{"formula": "Rb3K2TlBr6", "sg": "C2/m", "xc": "r2SCAN+rVV10", "C44 [GPa]": 18.9, "C55 [GPa]": 6.1, "C66 [GPa]": 4.5, "C15 [GPa]": 6.7, "C25 [GPa]": -3.5, "C35 [GPa]": -2.9}
{"formula": "Y3RhPt2In2Sn", "sg": "Amm2", "xc": "DFT-r2SCAN", "C44 [GPa]": 44.6, "C55 [GPa]": 54.6, "C66 [GPa]": 55.5}
{"formula": "CaLaCu2", "sg": "P2_1/m", "xc": "DFT-r2SCAN", "C44 [GPa]": 21.7, "C55 [GPa]": 17.9, "C66 [GPa]": 25.7, "C15 [GPa]": 2.3, "C25 [GPa]": 4.0, "C35 [GPa]": 3.8}
{"formula": "Mg3Pt4Si2", "sg": "C2/m", "xc": "DFT-r2SCAN", "C46 [GPa]": -5.7}
{"formula": "Dy6Cu16Al7", "sg": "Fm-3m", "xc": "DFT-r2SCAN", "C11 [GPa]": 186, "C12 [GPa]": 63.6, "C44 [GPa]": 60.4}
{"formula": "KAsO2", "sg": "Pbcm", "xc": "DFT-r2SCAN", "C44 [GPa]": 28.0, "C55 [GPa]": 7.6, "C66 [GPa]": 6.6}
{"formula": "BiMg2CrO6", "sg": "Cmcm", "xc": "r2SCAN+U", "C11 [GPa]": 181, "C12 [GPa]": 49.7, "C13 [GPa]": 51.6, "C22 [GPa]": 117, "C23 [GPa]": 40.8, "C33 [GPa]": 233}
{"formula": "C15H17N3O", "sg": "P-1", "xc": "r2SCAN+rVV10", "C44 [GPa]": 5.8, "C55 [GPa]": 6.5, "C66 [GPa]": 6.4, "C14 [GPa]": 2.1, "C15 [GPa]": -3.3, "C16 [GPa]": 0.6}
{"formula": "MgCd3(SeO3)4", "sg": "P-1", "xc": "DFT-r2SCAN", "C24 [GPa]": -0.4, "C25 [GPa]": 1.6, "C26 [GPa]": 4.9, "C34 [GPa]": 4.0, "C35 [GPa]": -1.2, "C36 [GPa]": 5.4}
{"formula": "Ba3Pt2Zn4", "sg": "C2/m", "xc": "DFT-r2SCAN", "C11 [GPa]": 53.3, "C12 [GPa]": 38.2, "C13 [GPa]": 30.7, "C22 [GPa]": 67.2, "C23 [GPa]": 36.2, "C33 [GPa]": 55.1}
{"formula": "C6H11N2O4P", "sg": "P-1", "xc": "r2SCAN+rVV10", "C44 [GPa]": 8.3, "C55 [GPa]": 4.3, "C66 [GPa]": 4.5, "C14 [GPa]": 1.7, "C15 [GPa]": 3.9, "C16 [GPa]": 0.0}
{"formula": "Y4PtAg3", "sg": "P4/mmm", "xc": "DFT-r2SCAN", "C11 [GPa]": 121, "C12 [GPa]": 63.1, "C13 [GPa]": 64.0, "C33 [GPa]": 112, "C44 [GPa]": 33.5, "C66 [GPa]": 33.5}
{"formula": "Zr3TiCo3", "sg": "C2/m", "xc": "DFT-r2SCAN", "C11 [GPa]": 150, "C12 [GPa]": 112, "C13 [GPa]": 118, "C22 [GPa]": 179, "C23 [GPa]": 108, "C33 [GPa]": 186}
{"formula": "Sc3In2Ga", "sg": "P4/mmm", "xc": "DFT-r2SCAN", "C11 [GPa]": 101, "C12 [GPa]": 58.0, "C13 [GPa]": 61.3, "C33 [GPa]": 115, "C44 [GPa]": 62.8, "C66 [GPa]": 52.2}
{"formula": "SbCl2F5", "sg": "P-1", "xc": "r2SCAN+rVV10", "C44 [GPa]": 7.0, "C55 [GPa]": 4.2, "C66 [GPa]": 4.6, "C14 [GPa]": 0.1, "C15 [GPa]": 0.1, "C16 [GPa]": -0.2}
{"formula": "orthorhombic BaSi2O5", "xc": "DFT-r2SCAN", "C44 [GPa]": 37.8, "C55 [GPa]": 31.9, "C66 [GPa]": 36.4}
{"formula": "In2S3", "sg": "C2/m", "xc": "DFT-r2SCAN", "C11 [GPa]": 96.9, "C12 [GPa]": 27.2, "C13 [GPa]": 22.9, "C22 [GPa]": 101, "C23 [GPa]": 24.0, "C33 [GPa]": 89.9}
{"formula": "K6OSe2", "sg": "P-3m1", "xc": "r2SCAN+rVV10", "C11 [GPa]": 39.8, "C12 [GPa]": 9.4, "C13 [GPa]": 16.3, "C33 [GPa]": 39.1, "C44 [GPa]": 14.9, "C14 [GPa]": 0.5}
{"formula": "Ca3Al2(SO4)(OH)2F8·2H2O", "sg": "C2/c", "xc": "DFT-r2SCAN", "C11 [GPa]": 111, "C12 [GPa]": 37.0, "C13 [GPa]": 41.3, "C22 [GPa]": 138, "C23 [GPa]": 49.9, "C33 [GPa]": 107}
{"formula": "TaNb6Pt", "sg": "Pm-3", "xc": "DFT-r2SCAN", "C11 [GPa]": 316, "C12 [GPa]": 140, "C44 [GPa]": 64.9}
{"formula": "Ag4Zn3Al2", "sg": "P-1", "xc": "DFT-r2SCAN", "C24 [GPa]": 1.3, "C25 [GPa]": -11.2, "C26 [GPa]": 2.7, "C34 [GPa]": -0.3, "C35 [GPa]": 0.5, "C36 [GPa]": 1.8}
{"formula": "LaGeBi", "sg": "Cmcm", "xc": "r2SCAN+rVV10", "C44 [GPa]": 40.3, "C55 [GPa]": 62.8, "C66 [GPa]": 37.1}
{"formula": "BaSm2S4", "sg": "Pnma", "xc": "r2SCAN+rVV10", "C11 [GPa]": 65.1, "C12 [GPa]": 36.8, "C13 [GPa]": 29.8, "C22 [GPa]": 121, "C23 [GPa]": 50.1, "C33 [GPa]": 107}
{"formula": "CoV2S4", "sg": "C2/m", "xc": "DFT-r2SCAN", "C44 [GPa]": 74.2, "C55 [GPa]": 61.1, "C66 [GPa]": 39.4, "C15 [GPa]": -11.1, "C25 [GPa]": 4.8, "C35 [GPa]": -5.9}
{"formula": "YMnInS3", "sg": "Cmcm", "xc": "DFT-r2SCAN", "remark": "elastically unstable", "C44 [GPa]": -2.8, "C55 [GPa]": 31.0, "C66 [GPa]": 13.5}
{"formula": "Ba3WO6", "sg": "C2/m", "xc": "DFT-r2SCAN", "C11 [GPa]": 170, "C12 [GPa]": 53.1, "C13 [GPa]": 78.8, "C22 [GPa]": 147, "C23 [GPa]": 91.7, "C33 [GPa]": 149}
{"formula": "Ca3Hg", "sg": "Pnma", "xc": "DFT-r2SCAN", "C11 [GPa]": 36.0, "C12 [GPa]": 23.7, "C13 [GPa]": 23.5, "C22 [GPa]": 36.9, "C23 [GPa]": 11.8, "C33 [GPa]": 36.6}
{"formula": "ZnIn2TeSe3", "sg": "P1", "xc": "r2SCAN+rVV10", "C44 [GPa]": 26.7, "C55 [GPa]": 26.5, "C66 [GPa]": 30.1, "C14 [GPa]": 0.3, "C15 [GPa]": -3.8, "C16 [GPa]": 3.7}
{"formula": "Gd2YN3", "sg": "P-3m1", "xc": "DFT-r2SCAN", "C11 [GPa]": 320, "C12 [GPa]": 83.3, "C13 [GPa]": 83.8, "C33 [GPa]": 322, "C44 [GPa]": 119, "C14 [GPa]": -0.3}
{"formula": "Sc2MgMn", "sg": "P4/mmm", "xc": "DFT-r2SCAN", "C11 [GPa]": 90.4, "C12 [GPa]": 34.9, "C13 [GPa]": 47.7, "C33 [GPa]": 68.5, "C44 [GPa]": 52.1, "C66 [GPa]": 44.2}
{"formula": "PtAuTe4", "sg": "C2/m", "xc": "r2SCAN+rVV10", "C11 [GPa]": 113, "C12 [GPa]": 24.7, "C13 [GPa]": 36.9, "C22 [GPa]": 131, "C23 [GPa]": 62.3, "C33 [GPa]": 95.5}
{"formula": "ZrCoSi2", "sg": "Immm", "xc": "DFT-r2SCAN", "C11 [GPa]": 295, "C12 [GPa]": 77.7, "C13 [GPa]": 135, "C22 [GPa]": 348, "C23 [GPa]": 85.7, "C33 [GPa]": 273}